Compound	Case	Method	Remark	Core-level Cl 2p3/2 binding energy (from the vacuum level of the adsorbate-free surface, calibrated to one measured line) [eV]
amorphous Ta2O5 with 4.7 OH per nm²	Cl atom (bonded to Mo; accepting an H bond from O; Cl-Mo 2.42 Å) of intact adsorbed MoO2Cl2, coverage 0.79 per nm²	PBEsol ΔSCF on r²SCAN+rVV10 geometries	its lab check passed, but had no case like this; one small patch, and a learned potential made the glass; the surface is metastable, as it has a lower form	202.86